1. NH3* dissociation to NH2* + H* on CO/Mo(110) with 12.5 CO species/nm², slab cell with a surface area of 1.12 nm²: optB88-vdW//rev-vdW-DF2 (remark: not checked against measurements) reaction energy with each species adsorbed separately 0.10 eV
2. one Sn adatom at the triangular-microfaceted B step of the Pd(111) surface: transition-state theory on RPBE with PBEsol's prefactor (remark: the same calculation in r2SCAN+rVV10 missed its lab check on barriers; the slab's magnetism may be an artefact) terrace hopping rate per path at 25 °C 1.5e+10 s⁻¹, terrace hopping rate per path at 100 °C 3.8e+10 s⁻¹
3. F⁻ attack on SiH(SiH3)F–H (molecular model of silicon) in water with rupture of the Si–H bond, with 3 extra explicit water molecules and 1 M etchant, via an associative route: r2SCAN-D4/SMD//B3LYP-D4 (remark: this method missed its lab check) ΔG of the reactant complex vs. separated reactants (25 °C) 24.4 kJ/mol, ΔG(INT) vs. separated reactants (adduct, 25 °C) 1.4 kJ/mol, Gibbs free energy of TS2 (Si–H bond cleavage with H transfer) relative to the separated reactants at 25 °C 70.0 kJ/mol, ΔG of the product complex vs. separated reactants (25 °C) -80.1 kJ/mol
4. Ti-O bond breaking by OH⁻(aq) in TiO2 modeled as a Ti(OH)3-OTi(OH)3 cluster, etchant at 1 mol/L, no additional explicit waters, hydrolysis path: r2SCAN-D4/SMD//B3LYP-D4 (remark: this method missed its lab check; includes the metal's uptake of water; the metal may hold too few waters; with so few waters the separated reactants lie too high, so the etchant seems too reactive; forms with a further bridge, which can be much lower, were left out) ΔG of the reactant complex vs. separated reactants (25 °C) -97.9 kJ/mol, transition-state Gibbs energy with respect to the separated reactants (Ti–O scission, 25 °C) -62.4 kJ/mol, ΔG of the product complex vs. separated reactants (25 °C) -74.7 kJ/mol
5. near-interfacial V_O in a stack of nitrided SiO2 on the polar basal planes of 4H-SiC, 0.4 Å into the amorphous SiO2 from interface 1, the Si face, (0001), of 4H-SiC against nitrided SiO2, total charge 0, reaction: Si-Si + NH3 → Si-NH2 + H-Si: HISS (remark: one path at one site in one model; an end point may not be fully relaxed; may include a change elsewhere in the stack; more than one step, with one saddle converged; not checked against measurements) E_TS relative to neutral site + NH3(g) 0.86 eV
6. α-cristobalite SiO2(101) with 4.9 single Si-OH groups per nm², reaction O-Co(C5H5)* + H2 → O-CoH* + CpH (co-reactant's ligand exchange; following O-H* + CoCp2 → O-Co(C5H5)* + CpH; the grafted Co is bonded to one O and one OH of the surface), in-plane supercell area 1.63 nm²: transition-state theory on r2SCAN+rVV10 (remark: this method missed its lab check on barriers; a spin crossing wasn't calculated; the products lie above the transition state; the reference surface isn't in its lowest form) log10(k/s⁻¹) from the adsorbed state at 100 °C 3.6, log10(k/s⁻¹) from the adsorbed state at 200 °C 5.5, log10(k/s⁻¹) from the adsorbed state at 300 °C 6.8, log10(k/s⁻¹) from the adsorbed state at 400 °C 7.7
7. a-GaZnO (Ga:Zn = 5:1), Ga atom (with a share of the trapped electrons; neighbours O at 1.86, 1.97 and 1.98 Å; nearest metal Ga at 2.51 Å; 1.26 Å from the defect) at an O vacancy (charge 0; the missing O was bonded to 3 Ga; nearest metals Ga at 1.3 Å, Ga at 1.4 Å, Ga at 3.0 Å, Ga at 3.2 Å and Ga at 3.5 Å): LAK on r2SCAN geometries (remark: such values missed their lab check; a learned potential made the glass; includes a lasting rearrangement of the glass) ⁷¹Ga NMR quadrupolar coupling parameter C_Q 31.0 MHz, quadrupolar asymmetry 0.66
8. 10-cation-layer rutile (P42/mnm) TiO2(001) slab in vacuum, 2×2 in-plane cell, uptake of 8 HF per face per 84 Å²: r2SCAN+rVV10 (remark: not checked against measurements; sensitive to the arrangement of H) mean nearest-neighbor cation–anion distance in cation layer 1 from the face with higher E_vac 1.898 Å, mean nearest-neighbor cation–anion distance in cation layer 2 from the face with higher E_vac 1.938 Å, mean nearest-neighbor cation–anion distance in cation layer 3 from the face with higher E_vac 1.949 Å, mean nearest-neighbor cation–anion distance in cation layer 4 from the face with higher E_vac 1.952 Å, mean nearest-neighbor cation–anion distance in cation layer 5 from the face with higher E_vac 1.953 Å, mean nearest-neighbor cation–anion distance in cation layer 6 from the face with higher E_vac 1.953 Å